Compound; Case; Theory; Remark; Result
*MoO2I2 → *MoO2I + *I on C2H5*-precovered Mo(110), 3.6 C2H5* nm⁻²; 1.12 nm² cell; rev-vdW-DF2; "this method missed its lab check on clean surfaces' barriers; the layer rearranges into a higher form than its reference, and a lower one may exist; no saddle, as the path falls straight to the products"; "proposed-path barrier height above the adsorbed initial state 0.04 eV; highest energy on the proposed pathway, relative to the vapor-phase reactant -5.07 eV"
bond-breaking step IrCl(CO)3* → Ir(CO)3* + Cl* on boron-precovered iridium (111), 21.3 B nm⁻²; 1.03 nm² cell; rev-vdW-DF2; "this method missed its lab check on clean surfaces' barriers; the surface itself rearranges; an adsorbed state may be short-lived; the layer rearranges into a higher form than its reference, and a lower one may exist; the search may have missed a lower arrangement of the layer; no saddle, as the path falls straight to the products"; proposed-path barrier height above the adsorbed initial state 0.08 eV
the reaction SiI3CH3* → SiI2CH3* + I* on Si-terminated HfSi(210) (axes b < c < a); -; r2SCAN+rVV10//rev-vdW-DF2; "the same calculation in rev-vdW-DF2 missed its lab check; an adsorbate has partly split; it probably has a faster way to split; no saddle was found on the path; the top lies below the separated reactants or products"; proposed-path barrier height above the adsorbed initial state -0.04 eV
AlI3* → AlI2* + I* step on a NiAl(110) slab with Al/Ni termination and 3.0 Me-amd per nm² already adsorbed; 1.64 nm² cell, Me-amd: N,N'-dimethylacetamidinate; rev-vdW-DF2; "this method missed its lab check on clean surfaces' barriers; a pose with a barely broken bond is lower; an adsorbed state may be short-lived; it may split as it lands; no saddle, as the path falls straight to the products"; proposed-path barrier height above the adsorbed initial state 0.14 eV